Simulation summary

Formula	System	Method	Shortest Nb–Cl bond length (central atom to ligand) [Å]	Longest Nb(center)–Cl(ligand) distance [Å]	Nb-N internuclear distance [Å]	Smallest ∠(Cl–Nb–Cl) [°]	Largest ∠Cl–Nb–Cl [°]	Minimum Cl-Nb-N angle [°]
gaseous NbCl5(NCMe)	name: (acetonitrile)pentachloroniobium	ωB97X-D3(BJ)	2.245	2.314	2.311	89	164	82